Calculated properties

ωB97M-V//ωB97X-D3(BJ) gives gaseous GaH3(NHMe2) (name: (dimethylamine)trihydridogallium) (remark: the ion is at best metastable) a Ga 4p contribution to the orbital occupied by the extra electron in the fragmented anion of 80 %, a Ga 4s contribution to the orbital occupied by the extra electron in the fragmented anion of 10 %, a H 1s contribution to the orbital occupied by the extra electron in the fragmented anion of 8 % and an rms radius of the added electron's orbital after fragmentation of the anion of 2.1 angstrom.
ωB97M-V//ωB97X-D3(BJ) predicts that gaseous GaH(OH2) (name: aquahydridogallium) has a Ga 4p contribution to the orbital occupied by the extra electron in the fragmented anion of 97 % and an rms radius of the added electron's orbital after fragmentation of the anion of 2.6 angstrom.